Calculated properties

## TaTi4C5 [I4/m], (001) surface, 8.7 Å film
PBEsol results
work function: 4.2 eV

## Ta$_3$Nb$_8$ [C2/m]
SOGGA results
density of states within about 0.4 eV of the Fermi level: 1.411 states/eV per atom

## FeAs4 [C2/m], (001) surface, 18.6 Å film
r2SCAN results
work function: 4.9 eV

## NbWMo$_2$ [Fm-3m], neutral Nb vacancy defect, 32-atom supercell
r2SCAN results
density of states within about 0.4 eV of the Fermi level: 0.615 states/eV per atom

## GaAlBN3 [Cc], neutral B vacancy, 36-atom cell, from the pure elements
HSE06 results
remark: doubtful: the cell, or its vacuum, may be too small for this result
formation energy: 7.9 eV

## CsK$_3$H$_4$S$_2$Se$_2$ [P1]
PBE0 results
computed band gap: 4.6 eV

## PtAgCu$_3$ [I4mm], neutral Cu vacancy defect (next to 9 Cu and 4 Pt), 45-atom supercell, elemental reference states
r²SCAN+D3(BJ) results
formation energy: 1.2 eV

## CaNi$_2$SiAs [I4mm], (1 0 0) slab, 6.0 Å thick film
r²SCAN+rVV10 results
work function: 4.0 eV

## HfCuGe$_2$ [P4/nmm], (1 0 1) slab, 3.5 Å thick film
r²SCAN+SOC results
remark: doubtful: it includes the strain energy of another functional's geometry
surface energy: 1.5 J/m²

## MoSTe [Imm2]
r2SCAN results
computed smallest direct gap: 1.215 eV

## NaBeP [P4/nmm], (1 0 0) slab, 5.6 Å thick film
vdW-DF3-opt1 results
electron affinity: 3.1 eV

## PdPtSn [P-62m], Ni atom occupying a Pt lattice site, 1/9 substitution
PBEsol results
density of states within about 0.4 eV of the Fermi level: 0.335 states/eV per atom